First-principles data

Formula, System, Method, Remark, Result
bilayer of H-MoSTe (S-Mo-Te from the bottom) on H-MoSTe (Te-Mo-S from the bottom) in AbA BcB stacking, "registry given bottom first, anions in caps", optB86b-vdW, not checked against measurements, ΔV (top vacuum − bottom vacuum) -86.5 mV; rigid-layer shear mode frequency 18.1 1/cm; layer-breathing mode (LBM) frequency for rigid layers 31.2 1/cm; energy spacing between the highest and second-highest valence bands at K 86 meV; change in average atomic-site electrostatic potential from the bottom layer to the top layer -85.2 mV
"AbC AbC-stacked PtSSe/ZrS₂ heterobilayer with PtSSe on top, ordered S-Pt-Se from the bottom", "atomic planes listed from the bottom, A/B/C for anions, layers strained to share one in-plane unit cell", HSE06-D3(BJ) on r2SCAN+rVV10 geometries, not checked against measurements, ΔV (top vacuum − bottom vacuum) 662.8 mV
parallel bilayer of GaSe-type InS on SnSe2 midway between AbC AbbA and AbC BccB stacking, "atomic planes listed from the bottom, A/B/C for anions, layers strained to share one in-plane unit cell", rev-vdW-DF2, not checked against measurements, ΔV (top vacuum − bottom vacuum) 15.7 mV
two-layer stack of MgBr₂ atop ZrSe₂ in the antiparallel registry lying halfway between AbC AcB and AbC BaC, "atomic planes listed from the bottom, A/B/C for anions, layers strained to share one in-plane unit cell", rev-vdW-DF2, not checked against measurements, ΔV (top vacuum − bottom vacuum) 123.5 mV
antiparallel bilayer of GaSe-type AlSe on SnS2 midway between AbC AccA and AbC BaaB stacking, "atomic planes listed from the bottom, A/B/C for anions, layers strained to share one in-plane unit cell", rev-vdW-DF2, not checked against measurements, ΔV (top vacuum − bottom vacuum) 121.9 mV
a bilayer of SnSSe (Se-Sn-S from the bottom) on ZrSe2 in AbC AcB stacking, "sites lettered from the bottom, anions in capitals, strained to a common lattice", optB86b-vdW, not checked against measurements, ΔV (top vacuum − bottom vacuum) -244.7 mV; rigid-layer shear mode frequency 17.0 1/cm; layer-breathing mode (LBM) frequency for rigid layers 31.8 1/cm
bilayer of GaSe-type Ga2SSe (S-Ga-Ga-Se from the bottom) on SnS2 midway between AbC AbbA and AbC BccB stacking, "atomic planes listed from the bottom, A/B/C for anions, layers strained to share one in-plane unit cell", HSE06-D3(BJ) on r2SCAN+rVV10 geometries, not checked against measurements, ΔV (top vacuum − bottom vacuum) 226.6 mV
"SnSSe over PtSe₂ (Se, Sn and S planes from the bottom up) at the AbC AbC/AbC BcA midpoint stacking", "atomic planes listed from the bottom, A/B/C for anions, layers strained to share one in-plane unit cell", rev-vdW-DF2, not checked against measurements, ΔV (top vacuum − bottom vacuum) -261.8 mV
bilayer of BiTeBr (Te-Bi-Br from the bottom) midway between AbC AbC and AbC BcA stacking, "registry given bottom first, anions in caps", rev-vdW-DF2, not checked against measurements, ΔV (top vacuum − bottom vacuum) -1545.6 mV
"ZrSSe on HfSe₂ with the S plane at the interface (S-Zr-Se upward), AbC BcA stacking", "atomic planes listed from the bottom, A/B/C for anions, layers strained to share one in-plane unit cell", optB86b-vdW, not checked against measurements, ΔV (top vacuum − bottom vacuum) -92.7 mV; rigid-layer shear mode frequency 9.6 1/cm; layer-breathing mode (LBM) frequency for rigid layers 29.9 1/cm
bilayer of GaSe-type Ga2SSe (Se-Ga-Ga-S from the bottom) on HfS2 in AbC BaaB stacking, "atomic planes listed from the bottom, A/B/C for anions, layers strained to share one in-plane unit cell", rev-vdW-DF2, not checked against measurements, ΔV (top vacuum − bottom vacuum) -267.9 mV; rigid-layer shear mode frequency 11.0 1/cm; layer-breathing mode (LBM) frequency for rigid layers 28.3 1/cm
"HfSSe on ZrS₂ with the S plane at the interface (S-Hf-Se upward), AbC BcA stacking", "atomic planes listed from the bottom, A/B/C for anions, layers strained to share one in-plane unit cell", rev-vdW-DF2, not checked against measurements, ΔV (top vacuum − bottom vacuum) 1.3 mV; rigid-layer shear mode frequency 10.6 1/cm; layer-breathing mode (LBM) frequency for rigid layers 33.6 1/cm